formula, symmetry, method, average volume per atom [A^3/atom]
CuSn2Bi3, Imm2, r2SCAN+rVV10, 34